0.5 ML O(3-fold hollow)/Mo(110)-(2×1), surface Mo atom (bonded to O and 10 Mo, and to Cl of the adsorbate; 1.1 Å below the adsorbate-free surface's top heavy atom) beside reacted HCl (split into Cl (on Mo) and H (on Mo)), at a coverage of 0.89/nm² by r2SCAN+rVV10 (remark: other products may be lower) -> Mo–O bond length 2.07 Å, shortest Mo–Mo bond 2.61 Å, maximum Mo–Mo bond length 3.21 Å, d(Mo–Cl_ads) 2.61 Å